DFT results

With r2SCAN, we obtain for hexagonal YGe (P63/mmc, No. 194) (optimized from the NiAs prototype) a D_calc of 5.170 g/cc, an avg. NN distance rNN of 2.987 Å, a unit cell dimension a of 3.922 Å, a unit cell dimension c of 7.790 Å and a shortest distance between yttrium and a neighbouring atom of 2.987 Å.